| Crystal | System | Theory | Remark | Result |
|---|---|---|---|---|
| NHN(ads) → N2(ads) + H(ads) on the Ru(0001) surface | - | rev-vdW-DF2 | this method missed its lab check | forward activation barrier from the adsorbed reactant 0.92 eV |
| an adlayer of SiF on Si-terminated PtSi(011) (axes b < a < c) | 1.58 nm² cell | RPBE//rev-vdW-DF2 | not checked against measurements; the surface itself rearranges | average formation energy ΔE_form per adsorbed species at 10.8 adsorbates/nm², with gaseous HF, SiH4 and H2 as references -0.83 eV |
| rutile TiO2 supercell (8 formula units) containing 1 oxygen vacancy and 2 Al substituting for Ti | lowest-energy configuration found, (110) film under +2% biaxial strain, space group Cm, ideal rutile axes with a ≤ b, single domain at 0 K and constant strain | LDA | the same calculation in r2SCAN+rVV10 missed its lab check; the cell is polar, so this may be a frozen ferroelectric's response; undoped rutile TiO2 comes out much too soft | average static dielectric constant 60.3; static dielectric constant ε_s normal to the film plane 52.4; static dielectric tensor component ε_aa 48.5; static relative permittivity along the b axis 48.5; static permittivity ε_c 83.8 |
| Al3Ta growth by thermal ALD on aluminum-terminated Al3Ta(110) from Ta(CH3)3Cl2, then the aluminum precursor Al(N(CH3)2)3 and finally H2 | doses: 10 Pa for 2 s then 100 Pa for 10 s then 100 Pa for 10 s, with 5 s purges | a mean-field microkinetic model on r²SCAN+rVV10//rev-vdW-DF2 (worse than guessing on published processes) | this model missed its lab check; growth from the precursor alone may be false; the model has no sink for the precursor's carbon, so any that stays limits growth; saturation is unsure, as dense layers rebuild the surface; growth, with solid AlN favoured; the co-reactant alone keeps depositing its own metal | net Al GPC at 300 °C 1.5 atoms/nm²; net Ta GPC at 300 °C 0.45 atoms/nm² |
| β-ZrF4(100) with one added ZrF4 unit | reaction Zr* + 4 F* + 4 SiCl4(g) → ZrCl4(g) + 4 SiFCl3(g) at the added Zr atom (originally bonded to 6 F), 1.54 nm² cell | RPBE//r²SCAN+rVV10 | r2SCAN+rVV10 missed its lab check on which materials etch | overall ΔE per removed atom -1.09 eV |
| the gas-phase dissociative electron attachment e⁻ + InMe2(NSi2H6) → InMe(NSi2H6)⁻ + CH3 | - | PBE0-D3(BJ)//ωB97X-D3(BJ) | not checked against measurements | thermochemical threshold at 0 K 0.55 eV |
| F-43m InAs containing 5.6×10²⁰ cm⁻³ of Mg_In defects (3.12% of In sites) | periodic doping, neutral charge state, lattice vectors held at pristine r2SCAN+rVV10 values, SOC off | TASK on r²SCAN geometries | not checked against measurements | no. of itinerant holes per dopant atom 1 |
| an isolated pair of neutral Sn and Lu atoms | lowest electronic state found, spin-unrestricted | scalar-relativistic r²SCAN | - | ⟨S²⟩ at 1.5 Å 0.76; ⟨S²⟩ at 1.6 Å 0.76; ⟨S²⟩ at 1.8 Å 0.77; ⟨S²⟩ at 2 Å 0.78; ⟨S²⟩ at 2.2 Å 0.82; ⟨S²⟩ at 2.4 Å 0.83 |
| Pbca Hf0.5Zr0.5O2 doped with 6.25% Y on the cation sublattice, with 1.56% charge-compensating plus 3.12% uncompensated vacancies on the O sublattice | σ = 0, single SQS configuration, Hf15Zr15Y2O61 | LDA | not checked against measurements | shortest lattice parameter of the pseudocubic cell 4.989 Å; intermediate pseudocubic lattice constant 5.018 Å; largest pseudocubic lattice parameter 5.202 Å |
| gas-phase reaction GaMe2(CF3) → GaMe2 + CF3 | - | a collision-limit estimate on ωB97M(2)//PBE0-D3(BJ) | not checked against measurements | upper-limit estimate of log10(k_∞ / s⁻¹) at T = 200 °C -17.9; upper-limit estimate of log10(k_∞ / s⁻¹) at T = 300 °C -11.7; upper-limit estimate of log10(k_∞ / s⁻¹) at T = 400 °C -7.3 |
| wurtzite GaN with B on 4.17% of the cation sites | stress-free, one quasi-random Ga46B2N48 cell | HSE06 | not checked against measurements | open-circuit longitudinal sound velocity along the c axis 8.29 km s⁻¹ |
| amorphous In-Ga-Zn-O (In:Ga:Zn = 2:2:1) | In atom (with a share of the trapped electrons; neighbours O at 2.06, 2.14, 2.20 and 2.28 Å; nearest metal In at 2.74 Å; 3.97 Å from the defect) at interstitial H (charge -1; as a hydroxyl; nearest metals In at 2.6 Å, Ga at 2.7 Å, In at 2.8 Å, In at 2.9 Å and In at 2.9 Å) | r2SCAN | a learned potential made the glass; the structure isn't a minimum in HSE06; metals trap two of the electrons, and in HSE06 such forms are almost never as stable as charge +1; includes a lasting rearrangement of the glass | number of s electrons gained within the atom's sphere on introducing the defect 0.08 |